DFT results

Crystal, Space group, System, Functional, Remark, Result
zirconium(IV) telluride, "R-3m, rhombohedral", at 1.5 GPa, r2SCAN+D3(BJ), -, lowest q = 0 optical phonon frequency ν_opt (minus sign if imaginary) 103.7 1/cm
NaLiAu2F8, C2/m, -, TASK, doubtful, directionally averaged hole effective mass (harmonic mean) 3.861 m0